First-principles data

Crystal & Symmetry & Functional & Volume [Å³ per atom] \\
\hline
Cs$_4$CdIn$_2$Cl$_{12}$ & R$\bar{3}$m, rhombohedral & MS0 & 31 \\